Simulation summary

| Crystal | Symmetry | System | Functional | Remark | H–C bond length at the defect [Å] |
|---|---|---|---|---|---|
| ordered Hf0.5Zr0.5O2 | Pc, #7 | hydrogen at an interstitial site complexed with a carbon-for-oxygen substitution, polar orthorhombic phase, Hf and Zr in alternate (001) planes, charge +1, at a 3-fold site of O, C1 symmetry | RPBE at r2SCAN's lattice | the structure may be metastable in r2SCAN | 1.096 |